DFT results

Q: What does revTPSS give for Ag3AsS4 (silver thioarsenate) (Pmn21)?
A: The 50th-percentile optical transition energy is 4.201 eV.

Task: estimate the LDA result for Ba2PN3 (P-1) (remark: doubtful).
Answer: direction-averaged hole mass mh (harmonic mean) 1.641 m_e